DFT results

GGA-PBEsol run on amorphous SiO₂ with 4.1 OH/nm², band of the O-C stretch of CH3 bonded to O (mixed with the bend of OH bonded to Si; the highest in wavenumber of 3 such; one mode per cell) at the reacting site before the step O-H* + O-Hf(OMe)3* → (O)2Hf(OMe)2* + MeOH (earlier: Hf(OMe)4 monomer binds at O-H and loses OMe as MeOH), 1.5 nm² supercell (remark: not checked against measurements; one small patch, and a learned potential made the glass) finished: infrared band strength per cell for out-of-plane polarisation = 6.5 km/mol
r2SCAN+rVV10 run on β-Si₃N₄(0001) surface terminated with 6.0 NH₂ and 6.0 NH per nm², band of the antisymmetric Si-N stretch of NH2 bonded to two Si (one mode per cell) at the reacting site before the step N-MoF5* + NH3 → N-MoF4(NH2)* + HF (earlier: MoF6 binds at N-H and loses F as HF; one surface proton had also moved), 1.5 nm² supercell (remark: not checked against measurements; less sure, as it couples to atoms that were held) finished: infrared band strength per cell for out-of-plane polarisation = 4.0 km/mol
r2SCAN+rVV10 run on otherwise H-terminated Si(110), band of the bend of SiH bonded to three Si (mixed with the wag of PH2 bonded to Si; 7 modes per cell) at the reacting site after the step PH3(g) → PH2* + H* (at two bonded surface atoms (bare Si and bare Si)), 1.3 nm² supercell (remark: not checked against measurements; the product may have lower forms) finished: infrared band strength per cell for out-of-plane polarisation = 5.1 km/mol
GGA-PBEsol run on amorphous InGaZnO₄ with 6.9 OH/nm², band of the antisymmetric Hf-Cl stretch of Cl bonded to Hf (one mode per cell) at the reacting site after the step O-H* + O-HfCl3* → (O)2HfCl2* + HCl (earlier: HfCl4 binds at O-H and loses Cl as HCl), 1.2 nm² supercell (remark: not checked against measurements; one small patch, and a learned potential made the glass; the product may have lower forms; rough, from few k-points) finished: sum of the two in-plane components of the infrared intensity per cell = 42 km/mol